Calculated properties

the reaction SiN* → N* + Si* on Si-terminated tetragonal WSi2(112) | harmonic transition-state theory on rev-vdW-DF2 (remark: this method missed its lab check on barriers; the saddle has no imaginary mode on a rigid slab) | lg(k<sub>rev</sub>/s⁻¹) at 300 °C, site-normalised, unit coverages: 8.5
reaction TiBr4* + SiCl3* → TiBr3* + SiBrCl3* on Si-terminated C49-TiSi2(021) (axes a < c < b) | harmonic transition-state theory on optB88-vdW//rev-vdW-DF2 (remark: the same calculation in rev-vdW-DF2 missed its lab check on barriers; the surface itself rearranges; the path may rise further; only an estimate, as no saddle converged; further bonds break past the saddle) | lg(k<sub>rev</sub>/s⁻¹) at 300 °C, site-normalised, unit coverages: 12.7
fragmentation of surface-bound Mo(NH<sub>3</sub>)Cl<sub>2</sub> into surface-bound MoCl<sub>2</sub> and NH<sub>3</sub> on the (001) face of beta-Mo<sub>2</sub>N terminated by molybdenum and nitrogen | harmonic transition-state theory on RPBE//rev-vdW-DF2 (remark: the program warned about an electronic state) | lg(k<sub>rev</sub>/s⁻¹) at 300 °C, site-normalised, unit coverages: 7.1
decomposition of surface-bound AlHCl to surface-bound AlCl and hydrogen adatom on Ir(111) | harmonic transition-state theory on RPBE//rev-vdW-DF2 | lg(k<sub>rev</sub>/s⁻¹) at 300 °C, site-normalised, unit coverages: 12.6